ωB97M-V/SMD//B3LYP-D4 predicts that Si-N bond cleavage in Si(NH<sub>2</sub>)(OH)<sub>2</sub>-N(SiH<sub>3</sub>)<sub>2</sub> (silicon nitride cluster model) by HO<sub>2</sub>⁻ in water, O-O bond of HO<sub>2</sub>⁻ retained (3 further explicit waters, etchant at 1 mol/L, associative path) (remark: this method missed its lab check) has a ΔG(separated reactants → adduct IM3) at 25 °C of -2.2 kJ mol⁻¹, a relative Gibbs energy of intermediate 4 (adduct, 25 °C, separated reactants taken as zero) of 38.4 kJ mol⁻¹, a Gibbs free energy at 25 °C of the fifth transition structure (breaking Si–N bond) referenced to the infinitely separated reactants of 40.1 kJ mol⁻¹ and a relative free energy of the product complex (PC) at 25 °C, with the sum of the isolated reactants set to zero of -31.4 kJ mol⁻¹.
DFT-HSE06 predicts that a regular Si atom (as a self-trapping site) near the interface of SiO2 on the polar faces of 4H-SiC (model 3) (2.6 Å into the amorphous SiO2 from interface 1, the Si face, (0001), of 4H-SiC against SiO2, at a site bonded to 4 O) (remark: one site in one model) has a spin-only total magnetic moment of the supercell, charge state -1 of 1 Bohr magnetons and a largest Hirshfeld atomic magnetic moment, on Si, in charge state -1 of 0.56 Bohr magnetons.
DFT-PBEsol gives polar orthorhombic (Pca21) Hf0.25Zr0.75O2 with Gd on 6.25% of the cation sites and compensating vacancies on 1.56% of the O sites (stress-free, one quasi-random Zr23Hf7Gd2O63 cell, single domain, axis 1 the long one and 3 along the polarization as counted from fluorite) (remark: not checked against measurements) an elastic stiffness coefficient c11 (Voigt notation) of 351 GPa, an elastic stiffness coefficient c22 (Voigt notation) of 361 GPa, an elastic stiffness coefficient c33 (Voigt notation) of 356 GPa, an elastic stiffness coefficient c23 (Voigt notation) of 122 GPa, an elastic stiffness coefficient c13 (Voigt notation) of 113 GPa and an elastic stiffness coefficient c12 (Voigt notation) of 143 GPa.
r2SCAN+rVV10 gives a Co interstitial (Co<sub>i</sub>) in arsenic triselenide in C2/m, No. 12 (remark: this charge state isn't settled) a nearest-neighbour distance d<sub>NN</sub> of Co (neighbour: As), charge +2 of 2.31 Å and a nearest-neighbour distance d<sub>NN</sub> of Co (neighbour: As), charge -1 of 2.33 Å.
DFT-HSE06 predicts that substitutional As on the Bi site (AsBi) in BiSbTe<sub>3</sub> in P2/m, No. 10 (an ordered alloy, with the pure elements as reservoirs) (remark: an unsure finite-size correction; not checked against measurements) has a defect formation energy E^f for a mid-gap Fermi level of 0.76 eV, a stable charge state q at midgap E<sub>F</sub> of 0.00 e and a formation energy at the VBM for charge state 0 of 0.76 eV.
r2SCAN+rVV10 predicts that the P21/c phase of ZrO<sub>2</sub> (clamped to the polar phase's (011) plane at 0% biaxial strain, in its own lowest orientation) has an in-plane film stress, averaged over the two in-plane directions (tensile > 0) of 10.1 GPa.
r2SCAN+rVV10 on rev-vdW-DF2 geometries gives an ordered monolayer of the carboxylic acid C13H23F3O2 (R-COOH → RCOO* + H*, R = 12,12,12-trifluorododecyl, H* on a surface anion) on bare (10-10) surface of GaN (remark: this kind of calculation missed its lab check) a surface coverage that minimizes the energy per molecule (out of 2.43, 3.04 and 4.06) of 3.04 molecules/nm².
PBEsol on HSE06 geometries predicts that a defect pair of a H interstitial and substitutional S on the O site (H<sub>i</sub>–S<sub>O</sub>) in monoclinic hafnium oxide (charge 0, spin 1/2, on the O site with 3 Hf at a mean 2.08 Å, about C1 symmetry, nucleus: O with 3 Hf at 2.05 to 2.13 Å and 1 H at 2.20 Å, 2.2 Å from the atom with the most spin) (remark: this charge is never the stable one) has an isotropic hyperfine interaction with the oxygen-17 nucleus of -20.4 MHz, an anisotropic part b of the ¹⁷O hyperfine interaction (A∥ = a<sub>iso</sub> + 2b) of -7.04 MHz, an eQV_zz/h at the ¹⁷O nucleus of 0.87 MHz and a Voronoi atomic spin population ρ of 0.043 electrons.